First-principles data

vdW-DF2 gives a 2D sheet of ScGeBiTe4 (R3m) (1 layer) a directionally averaged hole effective mass (harmonic mean) of 0.460 m_e.
r2SCAN+rVV10 predicts that CoTeBr (C2/m) (remark: doubtful) has a directionally averaged hole effective mass (harmonic mean) of 1.901 m_e.
TASK gives Ca6HfO8 (Fm-3m) a directionally averaged hole effective mass (harmonic mean) of 1.552 m_e.
rev-vdW-DF2 gives a 2D sheet of GaInSSe (Cm) (2 layers) a directionally averaged hole effective mass (harmonic mean) of 2.462 m_e.
r2SCAN-L predicts that ZnSnSe2 (P6_3mc) has a directionally averaged hole effective mass (harmonic mean) of 0.441 m_e.
r²SCAN gives SnZnTl2Se4 (I-42m) a directionally averaged hole effective mass (harmonic mean) of 0.578 m_e.
GLLB-SC predicts that SnZnSSe (P3m1) has a directionally averaged hole effective mass (harmonic mean) of 0.466 m_e.
GGA-PBEsol gives Ga4NAsPSb (C2) (remark: doubtful) a directionally averaged hole effective mass (harmonic mean) of 0.175 m_e.
r²SCAN gives Zn6Cd2SeS5Te2 (Cm) a directionally averaged hole effective mass (harmonic mean) of 0.325 m_e and a formation energy referenced to the Imm2 phases of CdZn3Se3Te and CdZn3S3Te of 0.746 meV atom⁻¹.
r²SCAN predicts that BaNa2SiSe4 (I-42m) has a directionally averaged hole effective mass (harmonic mean) of 1.023 m_e.
GGA-PBEsol gives Zn2Cd3MgS6 (Cm) a directionally averaged hole effective mass (harmonic mean) of 0.447 m_e.
r2SCAN+rVV10 gives AsP5 (Cm) a directionally averaged hole effective mass (harmonic mean) of 0.423 m_e.
vdW-DF-cx predicts that PtFeHf2Sb2 (I-42d) has a directionally averaged hole effective mass (harmonic mean) of 1.212 m_e.
LAK predicts that Ti2Pt2GaSb (I-42d) has a directionally averaged hole effective mass (harmonic mean) of 0.773 m_e.
mTASK predicts that Al4InAsP4 (Imm2) has a directionally averaged hole effective mass (harmonic mean) of 0.435 m_e.
revTPSS gives InAlPt4Ti4Sb2 (I-4) a directionally averaged hole effective mass (harmonic mean) of 0.883 m_e.